Calculated properties

monoclinic PdSi₂Ti (P2₁/m), (010) surface plane, film 3.5 angstroms in thickness / PBE / near-Fermi-level density of states (DOS, window half-width ≈ 0.2 eV) 0.756 states/eV per atom
MnCoNi2 (Pmmm) / LDA (remark: not the ground state; doubtful) / near-Fermi-level density of states (DOS, window half-width ≈ 0.2 eV) 1.582 states/eV per atom